We ran r2SCAN+D3(BJ)-ATM on the (101) surface of L10 PtPd (11.2 Å thick film) and found that its E_vac − EF is 5.47 eV.
When WNb4CN4 (P3m1) is calculated with GGA-PBEsol, the density of states N(E) averaged over approximately EF ± 0.4 eV is 0.218 states/eV per atom.